[PBEsol] tetragonal La2Ni2GeSi [P4mm, no. 99], substitutional zinc on the silicon site, substitution level 1/4: N(E) within ~0.4 eV of EF = 0.804 states/eV per atom
[MS1] hexagonal RbK2Bi [P-6m2, no. 187], substitutional barium on the potassium site (next to 3 Bi and 6 K), substitution level 1/12 (remark: doubtful: it includes the strain energy of another functional's geometry): substitution energy E_sub = -0.46 eV
[PBEsol] monoclinic Sb2Si2O7 [C2/m, no. 12] (remark: doubtful: it relaxed to a cell whose proportions differ from the given one's by over 8%): computed bandgap = 1.95 eV
[HSE12s] rhombohedral Ti (11-20) [R-3m, no. 166], 5.8 Å thick film (remark: doubtful: it includes the strain energy of another functional's geometry): surface formation energy = 2.07 J m-2; vs experimental value: Ti (P63/mmc): mean surface energy 1.7 J/m²
[PBEsol] hexagonal Sr2PdGa3 [P-6m2, no. 187]: min. optical phonon freq. at Γ (imag. as negative) = 64.69 1/cm
[HSE06] trigonal SnHgS2 [P-3m1, no. 164]: computed largest gap near EF = 0.468 eV, computed HOMO-LUMO gap = 0.468 eV
[HSE06] hexagonal Hf3RhCoCuAl3 [P-6, no. 174], neutral rhodium-on-aluminum antisite defect, simulation box of 27 atoms: N(E) within ~0.4 eV of EF = 0.359 states/eV per atom
[HSEsol] hexagonal LaNiGa (11-20) [P63/mmc, no. 194], 6.4 Å thick film: workfunction = 3.40 eV
[r2SCAN+SOC] trigonal HfMoAs [P31m, no. 157], substitutional tin on the arsenic site (9-fold site), substitution level 1/9 (remark: doubtful: it includes the strain energy of another functional's geometry): substitution energy E_sub = 1.97 eV
[GW (G0W0 from PBE)] GaPTe2Se2 [P1]: computed bandgap = 1.59 eV
[r2SCAN] PdAu5In2 [Pbam], neutral Au vacancy (site 2 of 3), 32-atom cell: N(E) within ~0.4 eV of EF = 0.338 states/eV per atom
[PBEsol] TiMo4S8Se2, sheet: unit-cell edge length a = 3.186 Å, lattice parameter b = 13.96 Å, geometric thickness (center to center of the outermost atoms) = 3.321 Å
[LDA] Ta2Te3 [P21/m], sheet, 2 layers: computed bandgap = 0.00 eV
[PBEsol+SOC] Y3Ni2CuAl3, (10-10) film, thickness ≈ 12 Å, indices referred to the ordered cell: N(E) within ~0.2 eV of EF = 0.801 states/eV per atom
[optPBE-vdW] cubic TiIrZn2 (110) [F-43m, no. 216], 8.6 Å thick film (remark: doubtful: the cells may differ in a second way, such as a distortion that only some of them made, so their differences needn't come from the stated change): workfunction = 4.47 eV
[MACE-MPA-0+D3(BJ) (machine-learned potential)] monoclinic AlGaSb2O8 [Cm, no. 8]: compression modulus = 164 GPa
[vdW-DF2] Y5Bi4Se [I4/m], (110) surface, 20.6 Å film: workfunction = 4.06 eV
[HSE06] MnPdO4 [C2/m] (remark: not the ground state): computed largest gap near EF = 2.671 eV, computed HOMO-LUMO gap = 2.671 eV, maximum spin magnetic moment on a single atom = 2.838 μB
[BEEF-vdW] orthorhombic IrCoZn6 [Pmm2, no. 25], substitutional gallium on the zinc site (site 1 of 4), substitution level 1/24: N(E) within ~0.4 eV of EF = 0.438 states/eV per atom
[MN12-SX] tetragonal PdSi3P4 [I-42m, no. 121]: computed largest gap near EF = 0.974 eV, computed HOMO-LUMO gap = 0.974 eV
[r2SCAN] trigonal SrCaAu2Ga2 [P-3m1, no. 164]: unit-cell edge length a = 4.574 Å, unit cell dimension c = 7.670 Å, D_calc = 7.900 g/cc, mean nearest-neighbour distance = 2.850 Å, shortest interatomic distance = 2.641 Å
[HSE06] BaCaCuBiO5 [P4mm]: maximum spin magnetic moment on a single atom = 0.725 μB
[rVV10] Ti4CoNiAl5 [Pm]: volume per atom = 15.6 Å3/atom
[HSE06] MoGaO4 [I41md], (110) surface, 4.6 Å film: computed bandgap = 1.24 eV